Zn at the symmetric tilt GB in hcp Ru with boundary plane (10-13) and tilt axis [1-210], 1.5 solute atoms per nm² by DFT-PBEsol (remark: the same calculation in r2SCAN missed its lab check) -> solute segregation energy from its most stable site in bulk Ru to the most favourable segregation site (negative for exothermic segregation) -0.67 eV